DFT results

tetragonal BeMgSe2(110) (space group I-42d, no. 122), 4.0-Å-thick slab
functional: DFT (PBEsol)
γ_surf: 0.42 J/m²

orthorhombic HgMg2S3(010) (space group Fdd2, no. 43), 12.1-Å-thick slab
functional: SCAN+rVV10
remark: doubtful: it includes the strain energy of another functional's geometry
γ_surf: 0.55 J/m²

rhombohedral InCuPd2Sc4(10-10) (space group R-3m, no. 166), 4.1-Å-thick slab
functional: MACE-MPA-0 (machine-learned potential)
γ_surf: 1.19 J/m²

trigonal ULi2N2(10-11) (space group P-3m1, no. 164), 10.5-Å-thick slab
functional: DFT-LDA
remark: doubtful: it includes the strain energy of another functional's geometry
γ_surf: 1.16 J/m²